1. Sr3MgZrO6 (strontium magnesium zirconium oxide) [R-3c], (10-14)-oriented surface: r2SCAN (remark: perhaps lowered by a distortion) E_surf 1.13 J m-2